First-principles data

At the r2SCAN+rVV10 level, O substituting for S in Ag3SbS2Se2 (space group C2) (1 in 8) (remark: doubtful) shows a calculated largest energy gap near the Fermi level of 0.533 eV.